Q: What does vdW-DF2 give for BaPdGa (P63/mmc)?
A: The elastic constant C33 is 44.41 GPa, the elastic constant C44 is 9.35 GPa and the Poisson's ratio (Hill average) is 0.423.

Q: What does WC give for a freestanding sheet of tin sesquioxide?
A: The ionization potential is 5.35 eV.

Task: estimate the r2SCAN+SOC result for Au3CuSn3 (R-3, rhombohedral).
Answer: volume 22.0 Å³ per atom

Task: estimate the DFT-PBEsol result for Fe substituting for Mn in RbK2Mn2F7 (I4/mmm, tetragonal) (1 out of 4) (remark: not the ground state).
Answer: substitution energy 1.28 eV